Computed values

Task: estimate the LDA result for MgZnSn4O10 in #38 (+1% equibiaxial strain in (001)).
Answer: computed band gap 1.32 eV

Q: What does WC give for antiperovskite Co3ZnN?
A: The computed band gap is 0.00 eV.